Calculated properties

compound & space group & case & theory & remark & result \\
\hline
Hf$_3$Ir$_5$ & Pbam, No. 55 & - & SevenNet-0 (machine-learned potential) & - & volume 16.6 Å³ per atom \\
MgTiIrAl & F$\bar{4}$3m, No. 216 & (110)-oriented surface, film thickness 4.4 Å & r2SCAN & - & mean distance to the nearest neighbour 2.544 Å; distance between the film's outermost nuclei 3.317 Å; shortest distance between two atoms 2.448 Å \\
La$_2$Rh$_2$In & Cmce, No. 64 & - & PBEsol & - & calculated band gap 0.00 eV \\
Sr3Bi2 & R-3 & - & HSE06 & - & formation energy -1.06 eV per atom \\
Hf5ZnSb3 & P63/mcm & In substituting for Sb, 8.33% In & HSE06 & - & density of states within about 0.4 eV of the Fermi level 0.379 states/eV per atom \\
CaMnCl6 & #5 & sheet, number of layers: 1 & r2SCAN & - & ionization energy 8.15 eV \\
A15 Ta$_3$Au & - & Au-site Cu, 1 of 8 replaced & PBEsol & - & density of states within about 0.4 eV of the Fermi level 1.072 states/eV per atom \\
RuCoNi$_2$ & R$\bar{3}$m, No. 166 & (11$\bar{2}$0)-oriented surface, film thickness 7.6 Å & PBEsol & - & surface energy 2.73 J/m² \\
Mg$_6$Pt$_2$Ag & P$\bar{3}$m1, No. 164 & (10$\bar{1}$1)-oriented surface, film thickness 14.4 Å & HSE06 & - & calculated band gap 0.00 eV \\
chalcopyrite zinc tin antimonide & - & Sn-site Cr, 1 of 8 replaced & r2SCAN+rVV10 & doubtful: the moment doesn't fit the electron count, so bands are partly filled on this k-mesh & net spin moment of the cell 2.796 μB; largest spin moment on one atom 3.555 μB \\
CoPS (cobalt phosphosulphide) & P2$_1$/c, No. 14 & (010)-oriented surface, film thickness 5.3 Å & r2SCAN & - & surface energy 1.46 J/m² \\
LaZnAl$_2$Si & I4mm, No. 107 & - & PBEsol & - & density of states within about 0.4 eV of the Fermi level 0.453 states/eV per atom \\